Computed values

optB86b-vdW gives a Bi(Se) center in a sheet of H2 S2 Se1 Th2 (substitution level 1/4) a net spin moment of the cell of 1 μB and a largest spin moment on one atom of 0.281 μB.
r2SCAN predicts that C1 Hf4 N1 (110) (space group #109) (10.7 Å thick layer) has a work function of 3.49 eV.